Computed values

A neutral H interstitial defect in Zr<sub>2</sub>O (P-31m, trigonal) (27-atom host supercell) was studied in r²SCAN, where its maximum change in position of a host atom equals 0.008 Å.
Within r²SCAN, a neutral O interstitial in BaLaPd2As2 (P-3m1) (24-atom cell) is found to have a maximum change in position of a host atom of 0.263 Å.
Within PBEsol, a neutral F interstitial in AcIrCoO6 (P312) (27-atom cell) is found to have a maximum change in position of a host atom of 0.695 Å.
Within r²SCAN, a neutral La interstitial in CaLa2Te3 (P-3m1) (24-atom cell) is found to have a maximum change in position of a host atom of 2.566 Å.
Within r²SCAN+D3(BJ), a neutral H interstitial defect in PtSnS<sub>4</sub> (P-3m1, trigonal) (36-atom host supercell) is found to have a maximum change in position of a host atom of 0.113 Å.
A neutral H interstitial in NbRhPtZn (I-4m2) (32-atom cell) was studied in r²SCAN, where its maximum change in position of a host atom equals 0.061 Å.
Within r²SCAN, a neutral C interstitial defect in AlCo<sub>2</sub>Mo (P4/mmm, tetragonal) (32-atom host supercell) is found to have a maximum change in position of a host atom of 0.146 Å.
A neutral N interstitial defect in Zn<sub>4</sub>Pt<sub>2</sub>Rh (I4/mmm, tetragonal) (28-atom host supercell) was studied in r²SCAN, where its maximum change in position of a host atom equals 0.183 Å.
Neutral interstitial Cu in CuAg<sub>7</sub> (I4/mmm, tetragonal) (32-atom host supercell) was studied in r²SCAN, where its maximum change in position of a host atom equals 1.076 Å.
A neutral N interstitial defect in Au<sub>15</sub>Pt (P-6m2, hexagonal) (32-atom host supercell) was studied in r²SCAN, where its maximum change in position of a host atom equals 0.416 Å.
Within r²SCAN, a neutral Se interstitial in V4AlSe8 (F-43m) (26-atom cell) is found to have a maximum change in position of a host atom of 1.133 Å.
Neutral interstitial Pb in Pb<sub>6</sub>SSe<sub>3</sub>Te<sub>2</sub> (C2/m, monoclinic) (36-atom host supercell) was studied in HSE06, where its maximum change in position of a host atom equals 1.359 Å.
Within HSE06, neutral interstitial In in GaCrInF<sub>6</sub> (C2, monoclinic) (27-atom host supercell) is found to have a maximum change in position of a host atom of 1.697 Å.
A neutral K interstitial defect in WAs<sub>2</sub> (C2/m, monoclinic) (36-atom host supercell) was studied in r²SCAN, where its maximum change in position of a host atom equals 0.385 Å.
Neutral interstitial Sn in SnGe<sub>5</sub>Se<sub>3</sub>Te<sub>3</sub> (Cm, monoclinic) (36-atom host supercell) was studied in r²SCAN, where its maximum change in position of a host atom equals 3.448 Å.
Neutral interstitial Zn in Zn<sub>2</sub>Au<sub>10</sub>Sr (P-1, triclinic) (26-atom host supercell) was studied in r²SCAN, where its maximum change in position of a host atom equals 1.052 Å.
A neutral O interstitial in Pd3AuP8 (R-3) (24-atom cell) was studied in r²SCAN, where its maximum change in position of a host atom equals 0.465 Å.
Within r²SCAN, a neutral Li interstitial defect in Hg<sub>2</sub>RbF<sub>5</sub> (Immm, orthorhombic) (32-atom host supercell) is found to have a maximum change in position of a host atom of 0.279 Å.
Neutral interstitial C in Ta<sub>3</sub>Ti<sub>3</sub>C<sub>4</sub>Si<sub>2</sub> (P-3m1, trigonal) (48-atom host supercell) was studied in r²SCAN, where its maximum change in position of a host atom equals 0.085 Å.
Within r²SCAN, a neutral B interstitial defect in PdRh<sub>2</sub> (P-3m1, trigonal) (27-atom host supercell) is found to have a maximum change in position of a host atom of 0.122 Å.
Within r²SCAN, neutral interstitial B in Ru<sub>2</sub>BaBP (I4mm, tetragonal) (25-atom host supercell) is found to have a maximum change in position of a host atom of 0.444 Å.
Within r²SCAN, a neutral H interstitial in HfZrO4 (I41/a) (24-atom cell) is found to have a maximum change in position of a host atom of 0.501 Å.
A neutral Li interstitial defect in SnGe<sub>11</sub> (Pmm2, orthorhombic) (24-atom host supercell) was studied in r²SCAN, where its maximum change in position of a host atom equals 0.112 Å.
A neutral F interstitial defect in MnMg<sub>5</sub>S<sub>6</sub> (C2/m, monoclinic) (36-atom host supercell) was studied in HSE06, where its maximum change in position of a host atom equals 0.735 Å.